With SevenNet-l3i5+D3(BJ) (machine-learned potential), we obtain for lithium niobate-type ZnGeO3 a formation energy of -1.56 eV/atom.

With PBEsol, we obtain for MoPtNi2 (I-4m2) a formation energy of -0.21 eV/atom.

With N12, we obtain for HfTiSSe3 (Pm) (remark: doubtful: it includes the strain energy of another functional's geometry) a formation energy of -1.17 eV/atom.

Calculations on the zirconium titanium antimonide ZrTi6Sb6 (P6/mmm) with HSE06 (remark: doubtful: it includes the strain energy of another functional's geometry) yield a formation energy of -0.68 eV/atom.

Calculations on a sheet of BiSb3Se4Te2 (Cm) (1 layer) with PET-OMat-S+D3(BJ) (machine-learned potential) yield a formation energy of -0.16 eV/atom.

With r2SCAN, we obtain for intermetallic Ni7Ru (P-6m2) a formation energy of 0.08 eV/atom.

Calculations on intermetallic VCu2 (P6/mmm) with rev-vdW-DF2 (remark: doubtful: it includes the strain energy of another functional's geometry) yield a formation energy of 0.08 eV/atom.

With r²SCAN+D4, we obtain for BiSbSeTe2 (R-3m) a formation energy of -0.27 eV/atom.

With r²SCAN+rVV10, we obtain for Ca2NiWO6 (P21/c) a formation energy of -2.68 eV/atom.

Calculations on K4SnPbSe2Te2 (Pm) with r²SCAN+D3(BJ) (remark: doubtful: it includes the strain energy of another functional's geometry) yield a formation energy of -0.98 eV/atom.

Calculations on Ra2NaAg3Si2S8 (P2) with PBEsol yield a formation energy of -1.00 eV/atom.

With r2SCAN, we obtain for the barium nickel fluoride Ba2NiF6 (P-3m1) a formation energy of -3.56 eV/atom.